DFT results

- decomposition of surface-bound MoOCl4 to surface-bound MoOCl3 and Cl on Mo(110) already carrying 5.3 Cl adatoms per nm², slab cell with a surface area of 1.12 nm²: r2SCAN+rVV10//rev-vdW-DF2 (remark: the same calculation in rev-vdW-DF2 missed its lab check on clean surfaces' barriers; the layer rearranges into a higher form than its reference, and a lower one may exist) ETS relative to the gas-phase reactant -4.87 eV